Computed values

* Cu3OF5 (P-1): DFT-r2SCAN mean Bader basin volume (Cu) 8.6 Å³, mean Bader basin volume (O) 12.4 Å³, mean Bader basin volume (F) 11.9 Å³
* Li2Sr4Al2Ta2ON8 (P21/c): DFT-r2SCAN mean Bader basin volume (Li) 3.2 Å³, mean Bader basin volume (Sr) 18.0 Å³, mean Bader basin volume (Al) 3.8 Å³, mean Bader basin volume (Ta) 12.3 Å³, mean Bader basin volume (O) 19.0 Å³, mean Bader basin volume (N) 19.0 Å³
* C4H7NO4 (C2/c): r²SCAN+rVV10 mean Bader basin volume (C) 6.1 Å³, mean Bader basin volume (H) 3.6 Å³, mean Bader basin volume (O) 16.0 Å³, mean Bader basin volume (N) 12.3 Å³
* PdAg7F12 (R-3): DFT-r2SCAN mean Bader basin volume (Ag) 18.1 Å³, mean Bader basin volume (Pd) 10.9 Å³, mean Bader basin volume (F) 13.4 Å³
* FePuF6 (P-1): r²SCAN+U mean Bader basin volume (Fe) 7.4 Å³, mean Bader basin volume (Pu) 18.1 Å³, mean Bader basin volume (F) 14.3 Å³
* Sn6ScLi5 (P2/m): DFT-r2SCAN mean Bader basin volume (Li) 3.8 Å³, mean Bader basin volume (Sc) 13.2 Å³, mean Bader basin volume (Sn) 36.2 Å³
* Cu4EuCeSi4 (P4/mmm): DFT-r2SCAN mean Bader basin volume (Ce) 19.5 Å³, mean Bader basin volume (Eu) 17.8 Å³, mean Bader basin volume (Cu) 14.1 Å³, mean Bader basin volume (Si) 17.5 Å³
* C17H12F4O (P-1): r²SCAN+rVV10 mean Bader basin volume (C) 9.8 Å³, mean Bader basin volume (H) 6.8 Å³, mean Bader basin volume (O) 12.9 Å³, mean Bader basin volume (F) 15.2 Å³
* C17H12MnNO4 (P-1): r²SCAN+rVV10 mean Bader basin volume (N) 11.7 Å³, mean Bader basin volume (H) 6.7 Å³, mean Bader basin volume (Mn) 8.0 Å³, mean Bader basin volume (C) 10.5 Å³, mean Bader basin volume (O) 17.7 Å³
* AuRuNb2 (P4/mmm): DFT-r2SCAN mean Bader basin volume (Nb) 13.9 Å³, mean Bader basin volume (Ru) 17.6 Å³, mean Bader basin volume (Au) 19.9 Å³
* La12Ni5Ga (Immm): DFT-r2SCAN mean Bader basin volume (La) 29.3 Å³, mean Bader basin volume (Ni) 23.8 Å³, mean Bader basin volume (Ga) 40.4 Å³
* Re2HgO8 (P-3): r²SCAN+rVV10 mean Bader basin volume (Hg) 17.4 Å³, mean Bader basin volume (Re) 12.2 Å³, mean Bader basin volume (O) 17.4 Å³
* MoCaSiO5 (C2/c): r²SCAN+U mean Bader basin volume (Ca) 12.2 Å³, mean Bader basin volume (Mo) 10.5 Å³, mean Bader basin volume (Si) 2.8 Å³, mean Bader basin volume (O) 14.3 Å³
* AlIn4Mg3Sr2 (P-4m2): DFT-r2SCAN mean Bader basin volume (Sr) 22.3 Å³, mean Bader basin volume (Mg) 9.5 Å³, mean Bader basin volume (In) 43.3 Å³, mean Bader basin volume (Al) 24.1 Å³
* MgGaCrS4 (Imma): DFT-r2SCAN mean Bader basin volume (Mg) 6.4 Å³, mean Bader basin volume (Ga) 10.4 Å³, mean Bader basin volume (Cr) 9.9 Å³, mean Bader basin volume (S) 26.9 Å³
* PbTiV2O8 (Cc): DFT-r2SCAN mean Bader basin volume (Pb) 22.1 Å³, mean Bader basin volume (Ti) 6.8 Å³, mean Bader basin volume (V) 7.6 Å³, mean Bader basin volume (O) 16.1 Å³